At the HSE06@PBE level, HfSiO4 (F-43m) (-1.6% biaxial strain in the (001) plane) shows a theoretical band gap of 6.4 eV. When unstrained HfSiO4 (amorphous) is measured, the band gap is 6.0 eV.